Crystal & Symmetry & System & Method & Remark & Result \\
\hline
monoclinic ordered Ge$_{0.875}$Si$_{0.125}$ & Pm & neutral Va$_\text{Ge}$ center (site 1 of 14), 32-atom cell, Si-rich & PET-OMat-S (machine-learned potential) & - & E$_{form}$ 2.91 eV \\
Ta4Co5 & I4/mmm & - & EAM (force field) & - & lowest optical-branch frequency at the BZ center (negative for an imaginary mode) 102.8 cm⁻¹ \\
rhombohedral Lu$_2$C$_3$N$_6$ & R32 & Ge$_\text{N}$ center, 1 in 18 & DD-RSH-CAM & - & calculated energy of the lowest unoccupied state relative to the highest occupied state 1.922 eV; net μ$_{spin}$ per cell 1 Bohr magnetons; maximum spin magnetic moment on a single atom 0.112 Bohr magnetons \\
orthorhombic Zr$_3$SiN & Cmcm & - & HISS & - & density of states N(E) averaged over approximately E$_F$ ± 0.4 eV 0.343 states/eV per atom \\
tetragonal Y$_2$IrSi$_2$(100) surface & P4/mbm & 6.4 Å film & DFT (PBEsol) & - & specific surface energy 1.69 J/m2 \\
Ca2H3Br & P-3m1 & neutral Ca interstitial, 54-atom cell, from the pure elements & PBEsol+D3(BJ) & doubtful: it includes the strain energy of another functional's geometry & E$_{form}$ 3.65 eV \\
tetragonal PuIr$_2$Si$_2$ & P4/nmm & Ga$_\text{Si}$ center (4-fold site), 12.5% Ga & r2SCAN meta-GGA & not the ground state & density of states N(E) averaged over approximately E$_F$ ± 0.4 eV 0.871 states/eV per atom; near-E$_F$ spin polarization 46.26 %; net μ$_{spin}$ per cell 20.28 Bohr magnetons; maximum spin magnetic moment on a single atom 4.930 Bohr magnetons \\
orthorhombic RbKS(010) surface & Pnma & 9.9 Å film & r2SCAN+D4+SOC & - & E$_{vac}$ − E$_{VBM}$ 3.20 eV \\
tetragonal Cs$_2$MoOF$_5$ & I4mm & - & DFT-LDA & doubtful & CBM effective mass 8.00 m₀ \\
Ti$_2$InN MAX phase(11-20) surface & - & 6.1 Å film & HSE06 hybrid DFT & - & density of states N(E) averaged over approximately E$_F$ ± 0.2 eV 0.362 states/eV per atom \\
NbWSe4 & Pm & - & r2SCAN+D3(BJ) & - & density of states N(E) averaged over approximately E$_F$ ± 0.4 eV 0.426 states/eV per atom \\
CaLa$_4$Au$_5$ & - & (110) film, about 10 Å thick ({110} on the underlying cubic axes), with Y for the outermost Ca & r2SCAN meta-GGA & - & density of states N(E) averaged over approximately E$_F$ ± 0.2 eV 0.811 states/eV per atom \\
monoclinic SnGe$_2$STe$_2$ & Pm & Li$_\text{Sn}$ center (next to 3 S and 3 Te), 1 in 4 & r2SCAN meta-GGA & doubtful: the result may have an error that comes from the set-up or the analysis & average nearest-neighbor distance at the 6-coordinate dopant site 3.052 Å \\
Cs2KIrH6 & Fm-3m & (110) surface, 6.2 Å film & MGGAC & - & calculated minimum direct band gap 2.555 eV \\
monoclinic Ni$_3$AgSn$_2$Bi(010) surface & Cm & 6.3 Å film & r2SCAN+rVV10 & - & calculated VBM–CBM gap 0.00 eV \\
VPtSe4 & - & P substituting for Se (site 3 of 4) in a sheet, 3.12% P & r2SCAN meta-GGA & - & calculated widest DOS gap near the Fermi level E$_F$ 0.586 eV; calculated energy of the lowest unoccupied state relative to the highest occupied state 0.586 eV \\